Compound  System  Functional  Remark  Result
gas-phase reaction GeMe3(NHtBu) → GeMe3 + NHtBu  -  a collision-limit estimate on CCSD(T)//PBE0-D3(BJ)  not checked against measurements  upper limit of log10 k∞ (k∞ in s⁻¹) at 200 °C -18.7; upper limit of log10 k∞ (k∞ in s⁻¹) at 300 °C -11.9; upper limit of log10 k∞ (k∞ in s⁻¹) at 400 °C -7.2
gas-phase reaction HfF4(NH3) → HfF4 + NH3  -  a collision-limit estimate on ωB97M(2)//PBE0-D3(BJ)  not checked against measurements  upper limit of log10 k∞ (k∞ in s⁻¹) at 200 °C 5.6; upper limit of log10 k∞ (k∞ in s⁻¹) at 300 °C 7.5; upper limit of log10 k∞ (k∞ in s⁻¹) at 400 °C 8.9
the gas-phase reaction Zn(iPr-amd)2 → Zn(iPr-amd) + iPr-amd  iPr-amd: N,N'-diisopropylacetamidinato  a collision-limit estimate on PBE0-D3(BJ)  not checked against measurements  upper limit of log10 k∞ (k∞ in s⁻¹) at 200 °C -18.9; upper limit of log10 k∞ (k∞ in s⁻¹) at 300 °C -11.8; upper limit of log10 k∞ (k∞ in s⁻¹) at 400 °C -6.8
the gas-phase reaction TaFCl4 → TaCl4 + F  -  a collision-limit estimate on r2SCAN-D4//PBE0-D3(BJ)  not checked against measurements  upper limit of log10 k∞ (k∞ in s⁻¹) at 200 °C -40.8; upper limit of log10 k∞ (k∞ in s⁻¹) at 300 °C -30.7; upper limit of log10 k∞ (k∞ in s⁻¹) at 400 °C -23.6
the gas-phase reaction Se(OMe)2 → Se(OMe) + OMe  -  a collision-limit estimate on CCSD(T)//PBE0-D3(BJ)  not checked against measurements  upper limit of log10 k∞ (k∞ in s⁻¹) at 200 °C -8.0; upper limit of log10 k∞ (k∞ in s⁻¹) at 300 °C -3.3; upper limit of log10 k∞ (k∞ in s⁻¹) at 400 °C -0.1
gas-phase reaction SnHEt3 → SnEt3 + H  -  a collision-limit estimate on r2SCAN-D4//PBE0-D3(BJ)  not checked against measurements  upper limit of log10 k∞ (k∞ in s⁻¹) at 200 °C -17.1; upper limit of log10 k∞ (k∞ in s⁻¹) at 300 °C -11.2; upper limit of log10 k∞ (k∞ in s⁻¹) at 400 °C -7.1
the gas-phase reaction AsMe2(nPr) → AsMe2 + nPr  -  a collision-limit estimate on ωB97M(2)//PBE0-D3(BJ)  not checked against measurements  upper limit of log10 k∞ (k∞ in s⁻¹) at 200 °C -10.1; upper limit of log10 k∞ (k∞ in s⁻¹) at 300 °C -4.9; upper limit of log10 k∞ (k∞ in s⁻¹) at 400 °C -1.3
gas-phase reaction SbMe3 → SbMe2 + Me  -  a collision-limit estimate on CCSD(T)//PBE0-D3(BJ)  not checked against measurements  upper limit of log10 k∞ (k∞ in s⁻¹) at 200 °C -9.0; upper limit of log10 k∞ (k∞ in s⁻¹) at 300 °C -4.2; upper limit of log10 k∞ (k∞ in s⁻¹) at 400 °C -0.9
gas-phase reaction TeCl(NHtBu) → TeCl + NHtBu  -  a collision-limit estimate on ωB97M(2)//PBE0-D3(BJ)  not checked against measurements; spin-orbit coupling is treated only roughly  upper limit of log10 k∞ (k∞ in s⁻¹) at 200 °C -6.8; upper limit of log10 k∞ (k∞ in s⁻¹) at 300 °C -2.3; upper limit of log10 k∞ (k∞ in s⁻¹) at 400 °C 0.8
gas-phase reaction GaBr3(NCMe) → GaBr3 + MeCN  NCMe: acetonitrile  a collision-limit estimate on ωB97M-V//PBE0-D3(BJ)  not checked against measurements  upper limit of log10 k∞ (k∞ in s⁻¹) at 200 °C 8.9; upper limit of log10 k∞ (k∞ in s⁻¹) at 300 °C 10.4; upper limit of log10 k∞ (k∞ in s⁻¹) at 400 °C 11.4
the gas-phase reaction Pd(hfac)2 → Pd(hfac) + hfac  hfac: hexafluoroacetylacetonato  a collision-limit estimate on r2SCAN-D4//PBE0-D3(BJ)  not checked against measurements; the functionals disagree widely  upper limit of log10 k∞ (k∞ in s⁻¹) at 200 °C -18.7; upper limit of log10 k∞ (k∞ in s⁻¹) at 300 °C -11.4; upper limit of log10 k∞ (k∞ in s⁻¹) at 400 °C -6.3
gas-phase reaction RuH2(CO)4 → RuH2(CO)3 + CO  -  a collision-limit estimate on CCSD(T)//PBE0-D3(BJ)  not checked against measurements  upper limit of log10 k∞ (k∞ in s⁻¹) at 200 °C 1.6; upper limit of log10 k∞ (k∞ in s⁻¹) at 300 °C 4.5; upper limit of log10 k∞ (k∞ in s⁻¹) at 400 °C 6.5
gas-phase reaction Si(allyl)Cl3 → SiCl3 + allyl  -  a collision-limit estimate on r2SCAN-D4//PBE0-D3(BJ)  not checked against measurements  upper limit of log10 k∞ (k∞ in s⁻¹) at 200 °C -12.3; upper limit of log10 k∞ (k∞ in s⁻¹) at 300 °C -6.8; upper limit of log10 k∞ (k∞ in s⁻¹) at 400 °C -3.0
gas-phase reaction [Mo(OH)4]2 → 2 Mo(OH)4  -  a collision-limit estimate on CCSD(T)//PBE0-D3(BJ)  not checked against measurements; a ground state's spin is unsure  upper limit of log10 k∞ (k∞ in s⁻¹) at 200 °C -1.0; upper limit of log10 k∞ (k∞ in s⁻¹) at 300 °C 2.8; upper limit of log10 k∞ (k∞ in s⁻¹) at 400 °C 5.4
gas-phase reaction CF3I → CF3 + I  -  a collision-limit estimate on ωB97M(2)//PBE0-D3(BJ)  not checked against measurements  upper limit of log10 k∞ (k∞ in s⁻¹) at 200 °C -7.6; upper limit of log10 k∞ (k∞ in s⁻¹) at 300 °C -3.4; upper limit of log10 k∞ (k∞ in s⁻¹) at 400 °C -0.4
gas-phase reaction HfCl3Br → HfCl3 + Br  -  a collision-limit estimate on r2SCAN-D4//PBE0-D3(BJ)  not checked against measurements  upper limit of log10 k∞ (k∞ in s⁻¹) at 200 °C -31.6; upper limit of log10 k∞ (k∞ in s⁻¹) at 300 °C -23.2; upper limit of log10 k∞ (k∞ in s⁻¹) at 400 °C -17.3
the gas-phase reaction TeClI → TeCl + I  -  a collision-limit estimate on CCSD(T)//PBE0-D3(BJ)  not checked against measurements; spin-orbit coupling is treated only roughly  upper limit of log10 k∞ (k∞ in s⁻¹) at 200 °C -1.6; upper limit of log10 k∞ (k∞ in s⁻¹) at 300 °C 1.3; upper limit of log10 k∞ (k∞ in s⁻¹) at 400 °C 3.4
the gas-phase reaction TiCl4(py) → TiCl4 + pyridine  py: pyridine  a collision-limit estimate on ωB97M-V//PBE0-D3(BJ)  not checked against measurements; at the collision or kT/h limit  upper limit of log10 k∞ (k∞ in s⁻¹) at 400 °C 13.1
gas-phase reaction RuCp(dmpd) → RuCp + dmpd  dmpd: 2,4-dimethylpentadienyl  a collision-limit estimate on PBE0-D3(BJ)  not checked against measurements  upper limit of log10 k∞ (k∞ in s⁻¹) at 200 °C -33.6; upper limit of log10 k∞ (k∞ in s⁻¹) at 300 °C -24.1; upper limit of log10 k∞ (k∞ in s⁻¹) at 400 °C -17.4
gas-phase reaction Co(dmap)3 → Co(dmap)2 + dmap  dmap: 1-dimethylamino-2-propoxo  a collision-limit estimate on r2SCAN-D4//PBE0-D3(BJ)  not checked against measurements; a ground state's spin is unsure  upper limit of log10 k∞ (k∞ in s⁻¹) at 200 °C 3.7; upper limit of log10 k∞ (k∞ in s⁻¹) at 300 °C 6.7; upper limit of log10 k∞ (k∞ in s⁻¹) at 400 °C 8.9
gas-phase reaction SiF(NMe2)3 → Si(NMe2)3 + F  -  a collision-limit estimate on r2SCAN-D4//PBE0-D3(BJ)  not checked against measurements  upper limit of log10 k∞ (k∞ in s⁻¹) at 200 °C -55.0; upper limit of log10 k∞ (k∞ in s⁻¹) at 300 °C -42.3; upper limit of log10 k∞ (k∞ in s⁻¹) at 400 °C -33.4
gas-phase reaction Fe(CO)4(PMe3) → Fe(CO)3(PMe3) + CO  -  a collision-limit estimate on r2SCAN-D4//PBE0-D3(BJ)  not checked against measurements; a ground state's spin is unsure  upper limit of log10 k∞ (k∞ in s⁻¹) at 200 °C -2.9; upper limit of log10 k∞ (k∞ in s⁻¹) at 300 °C 1.1; upper limit of log10 k∞ (k∞ in s⁻¹) at 400 °C 3.9
gas-phase reaction AsMe2(SiMe3) → AsMe2 + SiMe3  -  a collision-limit estimate on ωB97M-V//PBE0-D3(BJ)  not checked against measurements  upper limit of log10 k∞ (k∞ in s⁻¹) at 200 °C -11.6; upper limit of log10 k∞ (k∞ in s⁻¹) at 300 °C -6.3; upper limit of log10 k∞ (k∞ in s⁻¹) at 400 °C -2.6
gas-phase reaction V(iBu)Cl3 → VCl3 + iBu  -  a collision-limit estimate on CCSD(T)//PBE0-D3(BJ)  not checked against measurements; the program warned about an electronic state  upper limit of log10 k∞ (k∞ in s⁻¹) at 200 °C -2.7; upper limit of log10 k∞ (k∞ in s⁻¹) at 300 °C 1.3; upper limit of log10 k∞ (k∞ in s⁻¹) at 400 °C 4.0